## FeCoAs4 [P2/m], neutral As vacancy (next to 1 As, 2 Co and 1 Fe), 24-atom cell
DFT-LDA results
electronic DOS in a window of about ±0.4 eV centered on the Fermi energy: 0.470 states/eV per atom
spin polarization around the Fermi energy: 1.51 %
total magnetic moment per cell: 1.076 Bohr magnetons
maximum local spin moment: 0.889 Bohr magnetons